Calculations on MgCuAgGeTe4 (I-4) (temperature: 900, bands: hse06, carriers: electrons, doping: 19) with phonons at Γ and the response to a field (r2SCAN+rVV10) yield an εs (AMSET input) of 12.7 and a ħω_po of 25 meV.
Calculations on a (011)-oriented TeSe surface (P1) with r2SCAN+rVV10 yield a surface energy per unit area of 0.27 J m⁻².
Calculations on SnMgNa2S4 (P2/m) with HSE06 hybrid DFT yield a calculated min. direct gap of 1.87 eV and a calculated band gap with SOC of 1.63 eV.
With r2SCAN meta-GGA, we obtain for Cd2Hf(CN2)N2 (P-3m1) a net magnetization of 0.00 μB per atom.
Calculations on CdGa4ON4 (R3m) with r2SCANh yield a volume per atom of 11.8 Å3/atom.
Calculations on Li3ScTiV3Co5Ge5 (Cm) with r2SCAN+rVV10 yield a volume per atom of 12.6 Å3/atom.
Calculations on InPt2Sc (Fm-3m) with DFT (PBEsol) yield an elastic shear modulus of 28 GPa and a modulus of elasticity of 80 GPa.
With DFT (PBEsol), we obtain for WLaCaO4F3 (Cc) a volume per atom of 13.5 Å3/atom.